Computed values

Q: What does a mean-field microkinetic model on rev-vdW-DF2 (worse than guessing on published processes) give for thermal ALD of TaSi2 on Si-terminated TaSi2(10-12) from TaF5, then Si2Cl6, then H2 (doses: 10 Pa for 2 s then 100 Pa for 10 s then 100 Pa for 10 s, with 5 s purges) (remark: this model missed its lab check; some by-products' volatility is assumed; self-limited growth, off the film's composition)?
A: The net GPC (Si, 400 °C) is 0.49 atoms/nm² and the net GPC (Ta, 400 °C) is 0.82 atoms/nm².

Q: What does transition-state theory on rev-vdW-DF2//r²SCAN+rVV10 give for the reaction GaMe3 → C3H8Ga* + H* (by C-H scission; GaMe3 = trimethylgallium) at a full inhibitor layer of butanethiol (bound by BuSH → C4H9S* + ½ H2; 5.9 per nm²) on bare Mo(110) (1.54 nm² cell, gas at 10 Pa) (remark: not checked against measurements; an unconfirmed saddle; assumes that the H is carried off; with estimated vibrations)?
A: The common logarithm of the net per-site reaction rate in s⁻¹ at 150 °C, competition from other reactions ignored is -27.0, the common logarithm of the net per-site reaction rate in s⁻¹ at 250 °C, competition from other reactions ignored is -22.1 and the common logarithm of the net per-site reaction rate in s⁻¹ at 350 °C, competition from other reactions ignored is -18.7.

Task: estimate the HSE06 result for a complex of a substitutional zinc atom and an interstitial fluorine atom in c-Si (charge +1, spin 1, about Cs symmetry, nucleus: Si with 3 Si at 2.32 to 2.34 Å and 1 Zn at 2.44 Å, with the most spin) (remark: the ground state is unsure; not fully relaxed; sensitive to the k-mesh).
Answer: net unpaired spin inside the atomic Voronoi polyhedron 0.264 electrons, local s-channel spin population (PAW-sphere projection) 0.007 electrons, p contribution to the site's PAW-sphere spin magnetisation 0.110 electrons and d-projected spin magnetization within the atom's PAW sphere 0.004 electrons

Task: estimate the HSE06 on r²SCAN geometries result for c-Ge (Fd-3m) at a substitutional C doping level of 8.1×10²⁰ cm⁻³ (atomic fraction 1.85%) (periodic array of neutral dopants, at the undoped r2SCAN lattice, no spin-orbit coupling, conduction band edge taken at L) (remark: not checked against measurements; the doped cell is a semimetal).
Answer: VBM shift upon doping, with host-core alignment -0.007 eV, spectral weight P<sub>Km</sub>(k) of the valence band edge state 97 %, fraction of the valence band edge state on carbon 1.2 %, change in CBM energy due to doping, with the host atom cores as reference -0.207 eV, unfolded spectral weight of the conduction band minimum 77 % and C contribution to the conduction band minimum 5.7 %

Q: What does optB88-vdW//rev-vdW-DF2 give for the reaction Al(Me-amd)(CH3)* → Al(Me-amd)* + CH3* on Ru(10-11) (Me-amd: N,N'-dimethylacetamidinate) (remark: the same calculation in rev-vdW-DF2 missed its lab check)?
A: The E<sub>a</sub> from the adsorbed reactant is 0.59 eV.

Task: estimate the r²SCAN-D4/SMD//B3LYP-D4 with no outer waters and a literature proton hydration energy result for the aqueous half-reaction [RuF3(OH)(H2O)2] + e⁻ ⇌ [RuF3(OH)(H2O)2]⁻ (remark: the same calculation in ωB97M-V/SMD missed its lab check; the method's mean absolute error on like measurements is 0.26 V).
Answer: standard half-cell reduction potential versus SHE -0.23 V

Q: What does HSE06 on r²SCAN geometries give for a Ga atom (neighbours O at 1.77, 1.89 and 1.90 Å; nearest metal Ga at 2.51 Å; 2.41 Å from the defect) at an O vacancy holding one H (charge 0; as H on metal; the missing O was bonded to 3 Ga; nearest metals Ga at 1.7 Å, Ga at 1.8 Å, Ga at 2.4 Å, Ga at 3.4 Å and Ga at 3.7 Å) in amorphous gallium zinc oxide with an atomic Ga:Zn ratio of 5:1 (remark: a learned potential made the glass; this form is never the stable one in HSE06)?
A: The l = 0 component of the spin population in the atom's PAW augmentation sphere is 0.034 electrons, the p spin population ρ<sub>p</sub> inside the atom's PAW sphere is 0.085 electrons and the d spin density integrated over the atom's PAW sphere is 0.028 electrons.

Q: What does PBEsol give for GaN (wurtzite), Sc content 41.7% of cation sites ((0001) film at -2% biaxial strain, one quasi-random Ga28Sc20N48 cell) (remark: the same calculation in r2SCAN+rVV10 missed its lab check)?
A: The ordinary component of the high-frequency dielectric tensor, E ⊥ c is 6.26 and the electronic dielectric constant along [0001] is 6.48.

Task: estimate the r²SCAN+rVV10 on rescaled PBEsol geometries result for the [3-31] step on the (110) surface of WSi<sub>2</sub> (C11b structure, unreconstructed, one layer high, from the vicinal (2 1 -3) surface with terraces 3.4 Å wide) (remark: this method missed its lab check).
Answer: formation energy per step-edge period 1389 meV and E<sub>step</sub> per unit length 177.1 meV/Å

Task: estimate the r²SCAN ΔSCF on r²SCAN+rVV10 geometries result for a surface W atom (bonded to 10 W, and to 2 C of the adsorbate; level with the adsorbate-free surface's top heavy atom; one of 2 alike) beside reacted hexafluorobutadiene (split into 3 × F (on W) and C4F3 (on W)) on bare W(110) (coverage 0.88 per nm²) (remark: its lab check passed, but had no case like this; other products may be lower).
Answer: W 4f7/2 BE (vs. E<sub>F</sub>, one-point calibration to experiment) 31.15 eV, E<sub>B</sub>(W 4f7/2) − E<sub>B</sub>(substrate W 4f7/2) -0.24 eV, W 4f7/2 XPS shift due to initial-state effects, measured from the substrate's own peak -0.15 eV and W 4f7/2 core-level shift from the substrate line (final-state part only) -0.09 eV

Task: estimate the harmonic transition-state theory on rev-vdW-DF2 result for dissociation of adsorbed CH<sub>3</sub>F into CH<sub>3</sub>* and F* on Al-terminated Al<sub>3</sub>Ta(110) (remark: this method missed its lab check on barriers).
Answer: 200 °C forward rate constant, log10(k/s⁻¹) 8.8, 300 °C forward rate constant, log10(k/s⁻¹) 9.5, 400 °C forward rate constant, log10(k/s⁻¹) 10.0, log10 of the reverse reaction rate per site in s⁻¹ at unit coverages and 300 °C -10.1 and common logarithm of the reaction probability per molecule striking the surface from the gas at 300 °C -3.0

Q: What does r²SCAN+rVV10 give for a 6-atom Cu cluster on Ge(100)-(2×1), with one H on each dimer atom (lowest form found, unreacted with the surface) (remark: this method missed its lab check; an atom lies within the surface; includes the cost of raising sunken adatoms to the surface; a larger cell may hold a lower, longer shape; rests on an intact structure that is metastable against reacting with the surface)?
A: The average adatom–adatom binding energy per atom of the cluster, isolated-adatom reference (positive = attractive) is 0.87 eV and the E_(N−1) + E<sub>1</sub> − E<sub>N</sub> (adsorbed clusters and isolated adatom) is 1.16 eV.

Task: estimate the rev-vdW-DF2 result for solid Mo(C5H12N2S)(CO)5 (C5H12N2S has SMILES CN(C)C(=S)N(C)C) (molecular crystal, space group P21/c, 4 formula units per primitive cell) (remark: this method missed its lab check on differences between like compounds).
Answer: vibrational zero-point energy of the vapour relative to the solid -5.3 kJ mol⁻¹

Task: estimate the ωB97M-V//ωB97X-D3(BJ) result for the gas-phase dissociative ionization e⁻ + CuCp(CO) → Cu(CO) + Cp⁺ + 2 e⁻ (remark: not checked against measurements).
Answer: thermochemical threshold at 0 K 12.13 eV

Q: What does B2GP-PLYP-D3(BJ)//ωB97X-D3(BJ) give for the formation of the C<sub>2</sub>H<sub>4</sub>⁺/F⁻ ion pair in electron collisions with free CH<sub>2</sub>FCH<sub>2</sub> molecules (parent molecule: 2-fluoroethyl radical) (remark: not checked against measurements)?
A: The thermochemical threshold at 0 K is 8.90 eV.

Task: estimate the r²SCAN+rVV10 result for an isolated Ir adatom on Ir(111) with in-surface Cr at a concentration of 1/4 ML (remark: not checked against measurements; the program warned about an electronic state; the added element's arrangement is assumed).
Answer: hopping diffusion barrier E<sub>hop</sub> along the lowest-barrier direction 0.211 eV